Simulation summary

- amorphous SiO2 surface with an OH density of 4.1 nm⁻², reaction CCTBA → Co2(CO)5(C6H10)* + CO (CCTBA = dicobalt hexacarbonyl tert-butylacetylene), cell footprint 1.45 nm²: r2SCAN+rVV10 (remark: one patch of a glass that a learned potential made; the saddle may be that of another motion; the slab has a lower form) Co–O separation at the saddle point for the bond that forms 3.46 angstrom, dTS(Co–C) of the bond cleaved in the reaction 3.58 angstrom, lower bound on the magnitude of the imaginary vibrational frequency at the transition state 31 cm⁻¹, zero-point correction to the activation energy measured from the separated reactants -0.05 eV